arsenic atom replacing gallium in a free-standing GaSe monolayer was studied in r²SCAN+rVV10 (remark: such values missed their lab check), where its (-/0) defect level above the top of the valence band equals 2.05 eV, its (-/0) defect level below the bottom of the conduction band equals 0.54 eV and its (0/-1) transition level referenced to vacuum equals -4.03 eV. Within TASK, a regular Al atom (as a self-trapping site) near the interface of amorphous Al2O3 on amorphous InGaZn4O7 (3.7 Å into the amorphous Al2O3 from interface 2, at a site bonded to 4 O) (remark: one site in one model; shallow levels aren't counted) is found to have a q for E_VBM ≤ EF ≤ E_CBM in a-InGaZn4O7 of 0.00 e. Within RPBE//rev-vdW-DF2, the reaction Si2H6* → SiH3SiH2* + H* on Si-terminated NbSi2(10-12) precovered with 7.8 CH3 per nm² (1.53 nm² cell) (remark: the surface itself rearranges; an adsorbed state may be short-lived; it may split as it lands; the layer rearranges into a higher form than its reference, and a lower one may exist; may include a further rebuilding of the surface; only an estimate, as no saddle converged; the reactant is unbound in this method, so this means little) is found to have an activation energy (Ea) relative to the adsorbed reactant state of 0.93 eV. Cu on La's site in hexagonal La2O3 (P-3m1) (charge +2, spin 1, about C1 symmetry, nucleus: La with 7 O at 2.33 to 2.77 Å, 2.75 Å from the atom with the most spin) was studied in DD-PBE0 on HSE06 geometries (remark: a lower, rearranged state exists; the isotropic part lacks core polarization), where its ¹³⁹La Fermi contact hyperfine coupling equals -10.8 MHz and its ¹³⁹La dipolar hyperfine term A_dip (A∥ = A_iso + 2A_dip) equals 0.86 MHz. HCO adsorbed on the Ru(0001) surface precovered with 9.8 × 10^14 O atoms/cm² (A = 1.02 nm²) was studied in rev-vdW-DF2, where its minimum adsorbate–surface C–Ru distance equals 2.16 Å, its minimum adsorbate–surface O–Ru distance equals 2.08 Å, its intramolecular C–H bond length of the adsorbed species equals 1.11 Å and its intramolecular C–O bond length of the adsorbed species equals 1.28 Å. one He atom on free-standing monolayer h-BN with a triangular 16-atom hole (ten B and six N) whose 12 rim atoms are replaced by O (the relaxed defect's two sides differ, and one is called the upper, in its physisorption well on the upper side) was studied in r²SCAN+rVV10, where its out-of-plane height above the sheet mid-plane equals 0.59 Å, its in-plane offset d∥ relative to the defect center equals 0.15 Å, its He Bader charge equals 0.00 e, its nearest-neighbor distance from guest He to sheet O equals 3.79 Å, its max. atomic displacement (sheet) equals 0.04 Å and its net magnetic moment equals 0.00 μ_B. Within r²SCAN + T-matrix and Boltzmann transport, an Al interstitial defect in 4H-SiC (4H host, 1×10²⁰ defects per cm³ in charge state +1, single-mode RTA at 300 K, scattering by free electrons and holes omitted) (remark: this method missed its lab check on dopants that give free carriers; the defect's scattering is probably a little low) is found to have a 50% accumulation frequency of the lattice thermal conductivity of 2.6 THz and a MFP at the 50% point of the phonon thermal conductivity accumulation function of 1600 nm. Within HSE06, a N–P defect pair (N_O–P_Si) in zircon-type HfSiO4 (minimum-energy configuration at every charge state) (remark: the supercell may bias an open shell's anisotropy; not checked against measurements) is found to have a lowest principal value of the defect elastic dipole, q = +1, Fermi energy at the valence-band maximum (expansion positive) of -2.4 eV, an intermediate principal value of the force dipole tensor (elastic dipole, positive for dilation of the crystal) in the +1 charge state, EF at the valence band top of 0.0 eV and a highest elastic dipole principal value for the defect with charge +1, Fermi level at the top of the valence band (expansion positive) of 3.2 eV. Within r²SCAN+rVV10, the added Hf atom (originally bonded to 6 F) carrying 2 OCH3 (the surface has 2 F fewer) on HfF4(100) with one added HfF4 unit (1.52 nm² cell) is found to have an atomic charge of Hf from Bader analysis of 2.82 e, a summed ligand Bader charge of -1.18 e, an outward displacement of the Hf atom of -0.41 Å, a shortest Hf–surface bond length of 2.00 Å and a number of surface atoms still bonded to the Hf atom of 4. Within harmonic transition-state theory on optB88-vdW//rev-vdW-DF2, BH3* → BH2* + H* on acac-precovered Ir(111) (3.1 acac/nm²) (1.61 nm² cell, acac: acetylacetonate) (remark: the same calculation in rev-vdW-DF2 missed its lab check on clean surfaces' barriers; an adsorbed state may be short-lived; the layer has a lower arrangement that the search missed; the search may have missed a lower arrangement of the layer; no saddle was found on the path; further bonds break past the saddle) is found to have a log10 of the forward rate constant in s⁻¹ at 200 °C of 11.0, a log10 of the forward rate constant in s⁻¹ at 300 °C of 11.6 and a log10 of the forward rate constant in s⁻¹ at 400 °C of 11.9. Within rev-vdW-DF2, Si-terminated tetragonal MoSi2(112) with 6.5 CH3 per nm² preadsorbed plus adsorbed atomic H (A = 1.24 nm²) (remark: this method missed its lab check on clean surfaces; the surface itself rearranges; an adsorbed state may be short-lived; the layer has a lower arrangement that the search missed; may include a further rebuilding of the surface) is found to have a H2(g)-referenced formation energy of -0.39 eV and a change in E_ads with respect to the pristine surface (positive = less strongly bound) of 0.13 eV. The band of the rock of NH2 bonded to Si (one mode per cell) at the reacting site before the step N-HfCl2(NH2)* + NH3 → N-HfCl(NH2)2* + HCl (earlier: HfCl4 binds at N-H and loses Cl as HCl, then NH3 replaces the grafted group's Cl with NH2, releasing HCl) on β-Si3N4(0001) surface terminated with 6.0 NH2 and 6.0 NH per nm² (simulation cell of 1.5 nm²) was studied in PBEsol (remark: not checked against measurements; less sure, as it couples to atoms that were held), where its surface-normal component of the infrared intensity per cell equals 0.0 km/mol. Within r²SCAN, a Zn atom (bonded to 4 O; 3.90 Å from the defect) at an O vacancy (charge +2; the missing O was bonded to 2 Ga and 1 Zn; nearest metals Zn at 1.5 Å, Ga at 2.1 Å, Ga at 2.9 Å, Zn at 3.1 Å and Ga at 3.3 Å) in amorphous Ga-Zn mixed oxide with a molar Ga-to-Zn ratio of 1:1 (remark: such values missed their lab check; a learned potential made the glass; includes a lasting rearrangement of the glass) is found to have a ⁶⁷Zn quadrupolar coupling constant C_Q of 36.3 MHz and an asymmetry parameter η of the electric field gradient tensor of 0.57. the reaction chd* → cyclo[CH2CHCHCHCHCH]* + H* on Rh(111) precovered with 11.9 H per nm² (1.01 nm² cell, chd: 1,3-cyclohexadiene) was studied in rev-vdW-DF2, where its C-H bond length in the transition state (breaking bond) equals 1.37 Å, its magnitude of the TS imaginary frequency with the slab atoms held fixed equals 267 cm⁻¹, its net atomic Bader charges summed over the adsorbate in the transition state equals -0.01 e and its ZPE(TS) − ZPE(reactant state) equals -0.12 eV. the gas-phase dissociative ionization e⁻ + SbCl3(PMe3) → SbCl2(PMe3) + Cl⁺ + 2 e⁻ was studied in PBE0-D3(BJ)//ωB97X-D3(BJ) (remark: not checked against measurements), where its 0 K thermochemical limit for the reaction equals 16.32 eV. Within HSE06 on r²SCAN+rVV10 geometries, B1 MgO with 2 substitutional Zn on the Mg sublattice per 16-formula-unit supercell (one quasi-random cell, stress-free, space group Fmmm) (remark: not checked against measurements) is found to have a theoretical bandgap energy of 5.89 eV. An ordered monolayer of the carboxylic acid C7HF5O2 (R-COOH → RCOO* + ½ H2, R = pentafluorophenyl) on clean Ni(111) (packing density 3.85 molecules/nm², 2 per supercell) was studied in optB88-vdW on rev-vdW-DF2 geometries (remark: not checked against measurements; noisy by about 0.05 eV), where its work function of the surface without the monolayer equals 5.38 eV. Within B2GP-PLYP-D3(BJ)//ωB97X-D3(BJ), gaseous BCl2(hmds) (name: (bis(trimethylsilyl)amino)dichloroborane) (remark: not checked against measurements; the ion is at best metastable; a dipole-bound anion wouldn't show in this basis) is found to have an adiabatic electron affinity of -0.01 eV. Within ωB97M-V//r²SCAN+rVV10, the etch reaction PbF2(s) + HCOOH(g) → PbF(HCOO)(g) + HF(g) of crystalline PbF2 (Fm-3m) (remark: only r2SCAN+rVV10 has a lab check's verdict) is found to have a ΔE_rxn per atom removed (overall reaction) of 2.26 eV. Within LDA, (Ge, Sn)-codoped t-ZrO2 (P42/nmc) with dopants on 3.12% and 3.12% of cation sites, respectively (zero stress, one Zr30GeSnO64 special quasirandom structure (SQS)) (remark: not checked against measurements) is found to have a shortest lattice parameter of the pseudocubic cell of 5.028 Å, an intermediate axis length of the pseudocubic unit cell of 5.036 Å and a max(apc, bpc, cpc) of 5.107 Å. Within r²SCAN+rVV10, initially bare Pd(111), after adsorbing 1.3 F per nm² (0.79 nm² cell) (remark: its electronic state is in doubt; r2SCAN+rVV10's magnetism here may be an artefact; this method missed its lab check on level shifts) is found to have an electronic work function of 5.57 eV and a modification-induced work function change, ΔΦ of 0.32 eV. A Xe atom (no bond to the surface) of reacted XeF2 (split into Xe (with no bond to the surface) and 2 × F (on Hf)) on hydroxyl-terminated monoclinic HfO2 (-111) (terminal OH: 2.3 nm⁻², bridging OH: 2.3 nm⁻², H2O: 2.3 nm⁻²) (0.76 nm⁻² coverage) was studied in r²SCAN ΔSCF on r²SCAN+rVV10 geometries (remark: not checked against measurements; other products may be lower), where its xenon 3d5/2 core-electron binding energy shift (ΔCEBE) from Xe bonded to 2 F in gaseous XeF2 equals -4.03 eV, its initial-state Xe 3d5/2 chemical shift referenced to Xe bonded to 2 F atoms in the free XeF2 molecule equals -2.95 eV and its final-state contribution to the Xe 3d5/2 core-level shift relative to Xe bonded to 2 F in gas-phase XeF2 equals -1.08 eV. A F–Y defect pair (F_O–Y_Zr) in m-ZrO2 (charge -1, spin 1/2, on the O site with 3 Zr at a mean 2.09 Å, about C1 symmetry, nucleus: Zr with 6 O at 2.09 to 2.30 Å and 1 F at 2.18 Å, with the most spin) was studied in PBEsol on HSE06 geometries, where its integrated spin magnetization in the atom's Voronoi volume equals 0.245 electrons. Within r²SCAN, an O atom (of a hydroxyl; neighbours Ga at 1.91 Å (which has 5 O), Zn at 1.93 Å (4 O); H at 0.984 Å; 0.98 Å from the defect) at interstitial H (charge +1; as a hydroxyl; nearest metals Ga at 2.4 Å, Ga at 2.5 Å, Zn at 2.5 Å, Ga at 2.6 Å and Ga at 3.4 Å) in amorphous Ga-Zn mixed oxide with a molar Ga-to-Zn ratio of 2:1 (remark: not checked against measurements; a learned potential made the glass; includes a lasting rearrangement of the glass; without the cell's charged background, about 0.2 eV higher per unit of positive charge; with the core hole its sign may differ) is found to have an initial-state chemical shift of the O 1s binding energy from its mean in the defect-free film of -0.08 eV and an initial-state O 1s core-level shift (CLS) from the same atom's binding energy in the pristine structure of 0.13 eV.